Calculated properties

Ni2PtCu3 [R-3m] by DFT-r2SCAN => resistivity times mean free path along worst axis 10.8 ×10⁻¹⁶ Ω m², spin polarisation of current 31 %
Ni2B (dinickel boride) [No. 12] by DFT-r2SCAN => resistivity times mean free path along worst axis 13.6 ×10⁻¹⁶ Ω m²
silver copper tin sulfide (AgCuSn2S4) [No. 42] by DFT-r2SCAN => resistivity times mean free path along worst axis 304 ×10⁻¹⁶ Ω m²
intermetallic Mn2Al9 [No. 14] by DFT-r2SCAN => resistivity times mean free path along worst axis 33.6 ×10⁻¹⁶ Ω m²
intermetallic NiCu4Zn3 [No. 71] by DFT-r2SCAN => resistivity times mean free path along worst axis 13.0 ×10⁻¹⁶ Ω m²
intermetallic HfCuIn2 [No. 123] by DFT-r2SCAN => resistivity times mean free path along worst axis 17.1 ×10⁻¹⁶ Ω m²
intermetallic Rh4Pd [No. 71] by DFT-r2SCAN => resistivity times mean free path along worst axis 5.63 ×10⁻¹⁶ Ω m²
intermetallic La4CoIn3 [No. 123] by DFT-r2SCAN => resistivity times mean free path along worst axis 39.9 ×10⁻¹⁶ Ω m², spin polarisation of current 32 %
SrRh3Si2 [P6/mmm] by DFT-r2SCAN => resistivity times mean free path along worst axis 36.9 ×10⁻¹⁶ Ω m²
MgRuZn4 [Immm] by DFT-r2SCAN => resistivity times mean free path along worst axis 27.3 ×10⁻¹⁶ Ω m²
intermetallic Ta2Nb5Ir [No. 139] by DFT-r2SCAN => resistivity times mean free path along worst axis 14.4 ×10⁻¹⁶ Ω m²
FrAmS2 [R-3m] by r2SCAN+rVV10 => resistivity times mean free path along worst axis 362 ×10⁻¹⁶ Ω m², spin polarisation of current 100 %
intermetallic V2Mn3Ru3 [No. 160] by DFT-r2SCAN => resistivity times mean free path along worst axis 19.2 ×10⁻¹⁶ Ω m², spin polarisation of current 14 %
W3Pt11 [Amm2] by DFT-r2SCAN => resistivity times mean free path along worst axis 23.7 ×10⁻¹⁶ Ω m²
intermetallic HfTi3Bi [No. 12] by DFT-r2SCAN => resistivity times mean free path along worst axis 68.3 ×10⁻¹⁶ Ω m²
Ca2Ni2Si [C2/c] by DFT-r2SCAN => resistivity times mean free path along worst axis 56.5 ×10⁻¹⁶ Ω m²
HfTiCSb [No. 187] by DFT-r2SCAN => resistivity times mean free path along worst axis 21.3 ×10⁻¹⁶ Ω m²
intermetallic NbW3 [No. 123] by DFT-r2SCAN => resistivity times mean free path along worst axis 11.0 ×10⁻¹⁶ Ω m²
lanthanum magnesium germanide (LaMg3Ge2) [No. 12] by DFT-r2SCAN => resistivity times mean free path along worst axis 38.3 ×10⁻¹⁶ Ω m²
Sc2PdSi3 [Fmmm] by DFT-r2SCAN => resistivity times mean free path along worst axis 21.5 ×10⁻¹⁶ Ω m²
Li2Sc2PdPtAl2 [No. 115] by DFT-r2SCAN => resistivity times mean free path along worst axis 13.3 ×10⁻¹⁶ Ω m²
intermetallic Ba2Pd2In [No. 15] by DFT-r2SCAN => resistivity times mean free path along worst axis 92.2 ×10⁻¹⁶ Ω m²
intermetallic MgPt8In2 [No. 71] by DFT-r2SCAN => resistivity times mean free path along worst axis 16.7 ×10⁻¹⁶ Ω m²
La6Pd2N [P21/c] by DFT-r2SCAN => resistivity times mean free path along worst axis 39.1 ×10⁻¹⁶ Ω m²
intermetallic Co2MnAl [No. 123] by DFT-r2SCAN => resistivity times mean free path along worst axis 16.0 ×10⁻¹⁶ Ω m², spin polarisation of current 80 %
intermetallic Ca2Pt2Bi [No. 15] by DFT-r2SCAN => resistivity times mean free path along worst axis 45.5 ×10⁻¹⁶ Ω m²
strontium copper manganese sulfide (SrCuMnS3) [No. 11] by DFT-r2SCAN => resistivity times mean free path along worst axis 55.2 ×10⁻¹⁶ Ω m², spin polarisation of current 98 %
intermetallic La8Co2Rh3 [No. 12] by DFT-r2SCAN => resistivity times mean free path along worst axis 47.1 ×10⁻¹⁶ Ω m²
intermetallic La2Mg3Ag4 [No. 64] by DFT-r2SCAN => resistivity times mean free path along worst axis 25.5 ×10⁻¹⁶ Ω m²
ZrTaC [P3m1] by DFT-r2SCAN => resistivity times mean free path along worst axis 15.3 ×10⁻¹⁶ Ω m², spin polarisation of current -17 %
intermetallic Zr4CuZn [No. 124] by DFT-r2SCAN => resistivity times mean free path along worst axis 19.8 ×10⁻¹⁶ Ω m²
intermetallic La2Pt3InAl4 [No. 115] by DFT-r2SCAN => resistivity times mean free path along worst axis 39.1 ×10⁻¹⁶ Ω m²